First-principles data

rutile titanium dioxide, substitutional cobalt on the titanium site, charge 0, spin 1/2, about C1 symmetry, nucleus: O with 3 Ti at 1.94 to 1.96 Å, 4.05 Å from the atom with the most spin by r2SCAN on HSE06 geometries (remark: a lower, rearranged state exists; in a test radical the isotropic part was over 25% off the all-electron value) => isotropic part of the ¹⁷O hyperfine tensor -0.77 MHz, anisotropic part b of the ¹⁷O hyperfine interaction (A∥ = a_iso + 2b) -0.91 MHz
rutile SnO2 (space group P42/mnm), Ga on Sn's site next to Sb on Sn's site, in its lowest form at each charge by HSE (remark: the pair may not be bound; the supercell may bias an open shell's anisotropy; its two charges lie on unlike sites or axes; a charge isn't stable at this strain; not checked against measurements) => (+2/+1) charge transition level above the VBM at -1.5% hydrostatic volume change -0.015 eV, Fermi level above EV at which the stable charge state changes between +2 and +1, with -2% biaxial strain in the (001) plane -0.026 eV
P substituting for S in an isolated 2H-MoS2 monolayer biaxially stretched by 4% by dielectric-dependent range-separated hybrid r2SCAN (remark: a charge is only barely stable) => most positive stable charge state 1 e, most negative stable charge state -1 e
bulk GaP (F-43m) in which 3.12% of the phosphorus sites are occupied by germanium (impurity density 7.7×10²⁰ cm⁻³), periodic dopants in charge state q = 0, undoped lattice parameters from r2SCAN, w/o SOC by r²SCAN (remark: not checked against measurements) => calculated host bandgap before doping 1.850 eV